First-principles data

With DFT (PBEsol), we obtain for the Mo-Ru-Rh-Al compound MoRu₃RhAl₃ (Amm2, orthorhombic) a bulk modulus of 242 GPa. With DFT (PBEsol), we obtain for BaSi4O9 (C2) a bulk modulus of 150 GPa.